DFT results

| Crystal | Space group | Case | Theory | Remark | Result | measured |
|---|---|---|---|---|---|---|
| InAlNSb | P3m1, No. 156 | - | PET-OMAD-S (machine-learned potential) | without LO-TO splitting | top zone-centre optical mode 656 cm⁻¹ | - |
| hexagonal TiB2 | - | -4.5% biaxial (0001) strain at constant perpendicular cell length | RPBE | - | ρ_0 × λ (∥ c) 23.19 10⁻¹⁶ Ω m²; strain-induced change in total energy 85.46 meV atom⁻¹; mean in-plane stress σ_∥ (positive = tensile) -38.27 GPa | - |
| zinc-blende TiC | F-43m, No. 216 | - | HSEsol | - | theoretical energy band gap 1.06 eV | - |
| defect chalcopyrite HgGa2Te4 | I-4, No. 82 | - | PET-OMAD-S (machine-learned potential) | - | C44 25.44 GPa; ν (Hill average) 0.251; polycrystalline longitudinal sound velocity 2.833 km s⁻¹; aggregate shear-wave velocity V_S 1.633 km s⁻¹; elastic Debye temperature θ_D 171.3 K | - |
| rutile SnO2 | - | -3% (001) biaxial strain | HSE06+D3(BJ) | - | theoretical energy band gap 3.07 eV | SnO2 (P42/mnm): band gap 3.6 eV (n-type) |
| Na2Zn | I4/mcm, No. 140 | - | SevenNet-0 (machine-learned potential) | - | frequency of the lowest Γ-point optical mode (negative values denote imaginary frequencies) 73.26 cm⁻¹ | - |
| PbAlGeH | P3m1 | - | DFT-LDA | - | near-Fermi-level density of states (DOS, window half-width ≈ 0.2 eV) 0.119 states/eV per atom | - |
| ordered AgBr0.25Cl0.75 | Pm-3m, No. 221 | - | GFN1-xTB (tight binding) | - | elastic Debye temperature θ_D 146.7 K | - |